Calculated properties

- Rb<sub>2</sub>LiPbF<sub>6</sub> (No. 166): HSE theoretical minimum vertical gap between the valence and conduction bands 2.78 eV, bandgap calculated with spin–orbit coupling (SOC) 2.69 eV, theoretical SOC-corrected minimum direct gap 2.78 eV
- InSnBr<sub>3</sub> (No. 148): HSE theoretical minimum vertical gap between the valence and conduction bands 3.13 eV, bandgap calculated with spin–orbit coupling (SOC) 2.90 eV, theoretical SOC-corrected minimum direct gap 3.09 eV
- Bi<sub>6</sub>HgO<sub>4</sub>(AsO<sub>4</sub>)<sub>4</sub> (No. 2): r²SCAN theoretical minimum vertical gap between the valence and conduction bands 3.41 eV, bandgap calculated with spin–orbit coupling (SOC) 3.21 eV
- Cs<sub>2</sub>NaZrCl<sub>6</sub> (No. 225): HSE theoretical minimum vertical gap between the valence and conduction bands 1.66 eV
- ZnInGaTe<sub>2</sub>S<sub>2</sub> (No. 1): HSE theoretical minimum vertical gap between the valence and conduction bands 2.15 eV, bandgap calculated with spin–orbit coupling (SOC) 2.04 eV, theoretical SOC-corrected minimum direct gap 2.04 eV
- Li6NIBr2 (C2/m): HSE theoretical minimum vertical gap between the valence and conduction bands 3.60 eV, bandgap calculated with spin–orbit coupling (SOC) 3.53 eV, theoretical SOC-corrected minimum direct gap 3.59 eV
- Sr<sub>3</sub>CrSbO<sub>7</sub> (No. 107): GW (G0W0@r2SCAN) theoretical minimum vertical gap between the valence and conduction bands 1.87 eV, bandgap calculated with spin–orbit coupling (SOC) 1.52 eV, quasiparticle renormalization factor Z at the VBM 0.72, quasiparticle renormalization factor Z at the CBM 0.81
- RuAg3F8 (C222): HSE theoretical minimum vertical gap between the valence and conduction bands 0.21 eV
- RbTlIn<sub>2</sub>Br<sub>4</sub> (No. 10): HSE theoretical minimum vertical gap between the valence and conduction bands 2.51 eV, bandgap calculated with spin–orbit coupling (SOC) 2.32 eV, theoretical SOC-corrected minimum direct gap 2.34 eV
- C<sub>2</sub>H<sub>8</sub>NO<sub>3</sub>P (No. 19): HSE theoretical minimum vertical gap between the valence and conduction bands 7.58 eV, bandgap calculated with spin–orbit coupling (SOC) 7.50 eV
- AgCrSnSe<sub>4</sub> (No. 74): HSE theoretical minimum vertical gap between the valence and conduction bands 0.64 eV, bandgap calculated with spin–orbit coupling (SOC) 0.56 eV
- Na3MgIn3Cl8 (R-3m): HSE theoretical minimum vertical gap between the valence and conduction bands 3.48 eV, bandgap calculated with spin–orbit coupling (SOC) 3.06 eV
- CsTiSe<sub>2</sub>S (No. 2): HSE theoretical minimum vertical gap between the valence and conduction bands 1.73 eV, bandgap calculated with spin–orbit coupling (SOC) 1.66 eV
- BaLaBi<sub>2</sub>S<sub>6</sub> (No. 14): HSE theoretical minimum vertical gap between the valence and conduction bands 1.92 eV, bandgap calculated with spin–orbit coupling (SOC) 1.01 eV, theoretical SOC-corrected minimum direct gap 1.55 eV
- HoDyNa2Te4 (P2/m): r2SCAN+rVV10 (remark: 4f levels left out) theoretical minimum vertical gap between the valence and conduction bands 1.44 eV, bandgap calculated with spin–orbit coupling (SOC) 1.13 eV, theoretical SOC-corrected minimum direct gap 1.13 eV
- K<sub>4</sub>NiO<sub>4</sub> (No. 137): r2SCAN+U theoretical minimum vertical gap between the valence and conduction bands 0.66 eV